Computed values

| formula | space group | theory | real part of the relative permittivity at 633 nm | imaginary part of the dielectric constant at a wavelength of 633 nm |
|---|---|---|---|---|
| Sc5P4S | I4/m | r²SCAN | 9.4 | 9.6 |